Within r²SCAN, Mg3Au2 (P-3m1) is found to have a lightness (L*) of 86, an a* of -6, a yellowness (b*) of 1 and a chroma in the CIE L*a*b* colour space of 6.

Mg2RhCu2 (R-3m) was studied in r²SCAN, where its lightness (L*) equals 83, its a* equals 0.00, its yellowness (b*) equals 10 and its chroma in the CIE L*a*b* colour space equals 10.

InLa₂Sb (No. 63) was studied in r2SCAN+rVV10, where its lightness (L*) equals 70, its a* equals 2, its yellowness (b*) equals 0.00 and its chroma in the CIE L*a*b* colour space equals 2.

ZnTi₆As₂ (No. 189) was studied in r²SCAN, where its lightness (L*) equals 76, its a* equals 5, its yellowness (b*) equals 1 and its chroma in the CIE L*a*b* colour space equals 5.

Within r²SCAN, SrAu6In2Al2 (C2/m) is found to have a lightness (L*) of 87, an a* of -1, a yellowness (b*) of 3 and a chroma in the CIE L*a*b* colour space of 3.

Ga₂Au₃Ca₂ (No. 63) was studied in r²SCAN, where its lightness (L*) equals 79, its a* equals 1, its yellowness (b*) equals 3 and its chroma in the CIE L*a*b* colour space equals 3.

SrIn7 (Fm-3m) was studied in r²SCAN, where its lightness (L*) equals 94, its a* equals 0.00, its yellowness (b*) equals 1 and its chroma in the CIE L*a*b* colour space equals 1.

Within r²SCAN, Bi₃InZr₅ (No. 193) is found to have a lightness (L*) of 76, an a* of 4, a yellowness (b*) of 4 and a chroma in the CIE L*a*b* colour space of 6.

InYSr (No. 139) was studied in r²SCAN, where its lightness (L*) equals 80, its a* equals 0.00, its yellowness (b*) equals 13 and its chroma in the CIE L*a*b* colour space equals 13.

Within r²SCAN, IrMgSb (No. 216) is found to have a lightness (L*) of 74, an a* of -2, a yellowness (b*) of -3 and a chroma in the CIE L*a*b* colour space of 4.

Within r2SCAN+rVV10, GeSb₄Se₄ (No. 164) is found to have a lightness (L*) of 83, an a* of -2, a yellowness (b*) of 1 and a chroma in the CIE L*a*b* colour space of 2.

AlGaNi₂ (No. 123) was studied in r²SCAN, where its lightness (L*) equals 67, its a* equals -1, its yellowness (b*) equals -10 and its chroma in the CIE L*a*b* colour space equals 10.

Within r²SCAN, Au₂PdLa₈ (No. 12) is found to have a lightness (L*) of 85, an a* of -1, a yellowness (b*) of 5 and a chroma in the CIE L*a*b* colour space of 5.

Within r²SCAN, Zr₆CO₂N₃ (No. 12) is found to have a lightness (L*) of 90, an a* of 0.00, a yellowness (b*) of 9 and a chroma in the CIE L*a*b* colour space of 9.

CrFeB2 (Pmc21) was studied in r²SCAN, where its lightness (L*) equals 78, its a* equals 1, its yellowness (b*) equals 2 and its chroma in the CIE L*a*b* colour space equals 2.

Ni₃Sc₂Ge (No. 166) was studied in r²SCAN, where its lightness (L*) equals 77, its a* equals -1, its yellowness (b*) equals 7 and its chroma in the CIE L*a*b* colour space equals 7.